formula, symmetry, method, result
La2GaSi2, P4/mbm, HSE, Voigt–Reuss–Hill shear modulus 36.78 GPa; Young's modulus (Voigt–Reuss–Hill average) 91.84 GPa; elastic constant C11 67.73 GPa; elastic constant C12 44.64 GPa; elastic constant C13 55.97 GPa; elastic constant C33 141.2 GPa
SrGaB2O6, R-3, MACE-MPA-0 (machine-learned potential), Voigt–Reuss–Hill shear modulus 35.13 GPa; Young's modulus (Voigt–Reuss–Hill average) 94.71 GPa; elastic constant C11 186.4 GPa; elastic constant C12 83.97 GPa; elastic constant C13 72.16 GPa; elastic constant C33 126.1 GPa
Mg2PbSeS2, C2/m, MACE-MPA-0+D3(BJ) (machine-learned potential), Voigt–Reuss–Hill shear modulus 36.71 GPa; Young's modulus (Voigt–Reuss–Hill average) 92.81 GPa; largest normal-mode wavenumber at the simulation cell's Brillouin-zone center 335.3 cm^-1; energy relative to the composition-weighted average of Mg2PbS3 and Mg2PbSe3 in their P-3m1 forms 4.924 meV atom⁻¹; νH 0.264; aggregate compressional wave velocity VP 4.658 km s⁻¹
CdIn2GeAs4, I-42m, PET-OMat-S+D3(BJ) (machine-learned potential), Voigt–Reuss–Hill shear modulus 25.15 GPa; Young's modulus (Voigt–Reuss–Hill average) 65.49 GPa; elastic constant C11 78.30 GPa; elastic constant C12 44.98 GPa; elastic constant C13 44.48 GPa; elastic constant C33 72.41 GPa
Sc2GaSi2, P4/mbm, PET-OMat-S (machine-learned potential), Voigt–Reuss–Hill shear modulus 31.63 GPa; Young's modulus (Voigt–Reuss–Hill average) 84.87 GPa; elastic constant C11 98.66 GPa; elastic constant C12 91.09 GPa; elastic constant C13 65.67 GPa; elastic constant C33 168.2 GPa
HfMnPt2, I4/mmm, SevenNet-l3i5 (machine-learned potential), Voigt–Reuss–Hill shear modulus 29.19 GPa; Young's modulus (Voigt–Reuss–Hill average) 82.04 GPa; elastic constant C11 175.1 GPa; elastic constant C12 97.20 GPa; elastic constant C13 145.2 GPa; elastic constant C33 257.6 GPa
Ge7C3, Imm2, PET-MAD-S 1.6 (machine-learned potential), Voigt–Reuss–Hill shear modulus 68.73 GPa; Young's modulus (Voigt–Reuss–Hill average) 172.3 GPa; νH 0.253; HV (empirical estimate) 10.38 GPa; aggregate compressional wave velocity VP 6.017 km s⁻¹; S-wave velocity of the polycrystalline material 3.459 km s⁻¹
Sc6AsPS4, C2/m, PET-MAD-S 1.6 (machine-learned potential), Voigt–Reuss–Hill shear modulus 57.95 GPa; Young's modulus (Voigt–Reuss–Hill average) 143.4 GPa; largest normal-mode wavenumber at the simulation cell's Brillouin-zone center 333.7 cm^-1; energy relative to the composition-weighted average of Sc3AsS2 and Sc3PS2 in their P-3m1 forms 0.765 meV atom⁻¹; νH 0.237; aggregate compressional wave velocity VP 6.654 km s⁻¹
TaIrSi, F-43m, GGA-PBEsol, Voigt–Reuss–Hill shear modulus 89.08 GPa; Young's modulus (Voigt–Reuss–Hill average) 236.6 GPa; elastic constant C11 315.2 GPa; elastic constant C12 185.8 GPa; elastic constant C44 110.3 GPa
Hg4SSe2Te, I-42m, PET-OMat-S (machine-learned potential), Voigt–Reuss–Hill shear modulus 13.43 GPa; Young's modulus (Voigt–Reuss–Hill average) 36.25 GPa; elastic constant C11 49.92 GPa; elastic constant C12 35.93 GPa; elastic constant C13 35.29 GPa; elastic constant C33 49.30 GPa
Cs2La2ZnCdSe6, Amm2, PET-OMat-S+D3(BJ) (machine-learned potential), Voigt–Reuss–Hill shear modulus 12.81 GPa; Young's modulus (Voigt–Reuss–Hill average) 32.27 GPa; νH 0.259; aggregate compressional wave velocity VP 2.788 km s⁻¹; S-wave velocity of the polycrystalline material 1.590 km s⁻¹; elastic Debye temperature θD 164.6 K
TaW5, Cmmm, SevenNet-l3i5 (machine-learned potential), Voigt–Reuss–Hill shear modulus 81.17 GPa; Young's modulus (Voigt–Reuss–Hill average) 223.4 GPa; νH 0.376; aggregate compressional wave velocity VP 4.692 km s⁻¹; S-wave velocity of the polycrystalline material 2.090 km s⁻¹; elastic Debye temperature θD 276.4 K
CuGa2AsTe2, I-4m2, GGA-PBEsol, Voigt–Reuss–Hill shear modulus 29.45 GPa; Young's modulus (Voigt–Reuss–Hill average) 75.82 GPa; elastic constant C11 101.6 GPa; elastic constant C12 30.06 GPa; elastic constant C13 46.11 GPa; elastic constant C33 86.53 GPa
Hf4InGaC2, P-6m2, SevenNet-0 (machine-learned potential), Voigt–Reuss–Hill shear modulus 48.84 GPa; Young's modulus (Voigt–Reuss–Hill average) 129.4 GPa; elastic constant C11 197.8 GPa; elastic constant C12 84.06 GPa; elastic constant C13 92.39 GPa; elastic constant C33 173.3 GPa
Mg2Zn3Se3Te2, Cm, MACE-MPA-0+D3(BJ) (machine-learned potential), Voigt–Reuss–Hill shear modulus 18.38 GPa; Young's modulus (Voigt–Reuss–Hill average) 49.22 GPa; νH 0.339; aggregate compressional wave velocity VP 4.032 km s⁻¹; S-wave velocity of the polycrystalline material 1.991 km s⁻¹; elastic Debye temperature θD 223.5 K
Cd2Al2Se5, P-3m1, SevenNet-l3i5+D3(BJ) (machine-learned potential), Voigt–Reuss–Hill shear modulus 17.18 GPa; Young's modulus (Voigt–Reuss–Hill average) 45.05 GPa; elastic constant C11 75.66 GPa; elastic constant C12 38.10 GPa; elastic constant C13 22.50 GPa; elastic constant C33 52.02 GPa